Calculated properties

CaCu5-type NdPt₅ by r²SCAN -> bulk elastic modulus 201 GPa